Computed values

F_O in amorphous Ga-Zn oxide (Ga:Zn = 5:1), 4-fold O site, pre-defect distances 1.90/1.92 Å to Ga and 2.01/2.12 Å to Zn by r2SCAN meta-GGA (remark: a learned potential made the glass; not checked against measurements; one site in one model; includes a lasting rearrangement of the glass) => Fermi level, counted upwards from the conduction band minimum, at which the ion takes two electrons and parts into a neutral O vacancy and a distant ion (charge +1) 0.61 eV
Cl on O's site in amorphous InGaZnO4 of low density (5.24 g/cm³), mean over sites by r2SCAN meta-GGA (remark: a learned potential made the glass; not checked against measurements) => Fermi level, counted upwards from the conduction band minimum, at which the ion takes two electrons and parts into a neutral O vacancy and a distant ion (charge +1) 0.58 eV